Calculated properties

Within mBJ, Na<sub>Mg</sub> (site 1 of 2) in MgCsH<sub>3</sub> (space group R-3m) (8.33% Na) is found to have a maximum local spin moment of 0.074 μ_B. A (010) slab of NiLi<sub>2</sub>O<sub>3</sub> (space group C2/m) (12.6 Å film) was studied in HSE06 hybrid DFT, where its maximum local spin moment equals 1.030 μ_B.